DFT results

Crystal, Space group, System, Functional, Remark, Result
InIr2Hf, I4/mmm, -, PET-OMAD-S (machine-learned potential), -, shear modulus (Hill average) 98.16 GPa; Young's modulus (Hill average) 254.9 GPa; elastic constant C11 301.4 GPa; elastic constant C12 150.5 GPa; elastic constant C13 169.7 GPa; elastic constant C33 316.5 GPa
CaInVF6, P312, -, r²SCAN, -, hole mass (harmonic mean over directions) 3.087 m_e; largest spin moment on one atom 1.649 μB
Sn2Ni, Fm-3m, -, MS2, doubtful, mean Fermi velocity 8.555 10⁵ m/s
Hg4MgSTe4, I-4m2, -, HISS+SOC, -, calculated band gap 0.60 eV
RhNiMg4, Cmmm, -, r²SCAN, -, lowest optical phonon at the zone centre (negative if imaginary) 135.7 cm⁻¹
In4Al2As3Bi3, P3m1, -, vdW-DF3-opt2, doubtful: it includes the strain energy of another functional's geometry, energy of formation -0.02 eV/atom
Nb3AlC2, P63/mmc, -, HSE, -, density of states within about 0.4 eV of the Fermi level 0.194 states/eV per atom
GaNi6Ta, P4/mmm, -, rev-vdW-DF2, -, volume 11.7 Å³/atom
SnPb, Pmna, -, r²SCAN, -, calculated band gap 0.00 eV
Cu2Sn, Fd-3m, -, GGA-PBEsol, -, volume 15.1 Å³/atom
ZrCuGe, I4/mmm, using the CuTiGe cell parameters, r²SCAN, -, resistivity from phonons at 300 K (in the basal plane) 9.112 μΩ cm; resistivity from phonons at 300 K (along c) 10.30 μΩ cm; electron-phonon coupling constant λ 0.157; electrons' mean free path at 300 K 18.39 nm
In4AuAg, P4/mmm, -, r²SCAN, -, "resistivity times mean free path, ρλ (along c) 11.36 10⁻¹⁶ Ω m²"
Cu2ZnSrAs2, P-3m1, -, r²SCAN, -, density 6.509 g/cm³; mean distance to the nearest neighbour 2.617 Å; lattice constant a 4.145 Å; lattice constant c 7.370 Å; mean distance from the Zn site to its 12 nearest neighbours 2.762 Å
Sn3Ge5, Cm, -, GGA-PBEsol, -, volume 27.1 Å³/atom
AlTaN, P4/nmm, -, HISS+SOC, -, density of states within about 0.2 eV of the Fermi level 0.230 states/eV per atom
Sc4PTe4, C2/m, -, r²SCAN, without LO-TO splitting, top optical phonon 291 cm-1